First-principles data

Within DFT (r2SCAN), VCo4Ni2 (space group P1) is found to have a formation energy from the elements of -0.02 eV per atom. BiSc6Se5 (space group C2/m) was studied in DFT (r2SCAN), where its formation energy from the elements equals -1.62 eV per atom. Within r2SCAN+rVV10, C14H18F4I2N2S2 (space group P-1) is found to have a formation energy from the elements of -0.24 eV per atom. LiNpRh2 (space group P4/mmm) was studied in DFT (r2SCAN), where its formation energy from the elements equals -0.53 eV per atom. LuTc2 (space group P6_3/mmc) was studied in DFT (r2SCAN), where its formation energy from the elements equals -0.28 eV per atom. Within DFT (r2SCAN), InSb3(PO4)6 (space group Pc) is found to have a formation energy from the elements of -2.08 eV per atom. Ba2RhInN (space group P4/mmm) was studied in r2SCAN+rVV10, where its formation energy from the elements equals -0.52 eV per atom. C11H15Cl2NO2 (space group P2_1) was studied in r2SCAN+rVV10, where its formation energy from the elements equals -0.32 eV per atom. Within DFT (r2SCAN), Fe2IrSi (space group F-43m) is found to have a formation energy from the elements of -0.37 eV per atom. Sc3Co4As4 (space group Immm) was studied in DFT (r2SCAN), where its formation energy from the elements equals -0.80 eV per atom. ε-FeSi (space group P213) was studied in DFT (r2SCAN), where its formation energy from the elements equals -0.28 eV per atom. Experimentally, it has a formation enthalpy of -75 kJ/mol. Within r2SCAN+U+rVV10, Ti3SBr6Cl (space group P3m1) is found to have a formation energy from the elements of -1.48 eV per atom. Li4P2O7 (space group P-1) was studied in DFT (r2SCAN), where its formation energy from the elements equals -2.54 eV per atom. Ti3AgN (space group Cmcm) was studied in DFT (r2SCAN), where its formation energy from the elements equals -0.84 eV per atom. Within DFT (r2SCAN), Zr2Zn16Al (space group R3m) is found to have a formation energy from the elements of -0.18 eV per atom. La6CoGa3 (space group P2_1/c) was studied in DFT (r2SCAN), where its formation energy from the elements equals -0.36 eV per atom. Within DFT (r2SCAN), TiVW14 (space group Cmmm) is found to have a formation energy from the elements of -0.05 eV per atom. Within DFT (r2SCAN), EuYbPd2Pb4 (space group Amm2) is found to have a formation energy from the elements of -0.57 eV per atom. Within DFT (r2SCAN), Y3O3Se (space group R-3) is found to have a formation energy from the elements of -3.33 eV per atom. Within DFT (r2SCAN), Ni3Pt2Cu3 (space group Pmmm) is found to have a formation energy from the elements of -0.07 eV per atom. SnIrTe (space group P2_1) was studied in DFT (r2SCAN), where its formation energy from the elements equals -0.39 eV per atom. Mo2Mn4Zn3C3 (space group C2/c) was studied in DFT (r2SCAN), where its formation energy from the elements equals -0.07 eV per atom. Within r2SCAN+rVV10, Cs2KYCl6 (space group P2_1/c) is found to have a formation energy from the elements of -2.55 eV per atom. MgInVS4 (space group Imma) was studied in DFT (r2SCAN), where its formation energy from the elements equals -1.15 eV per atom.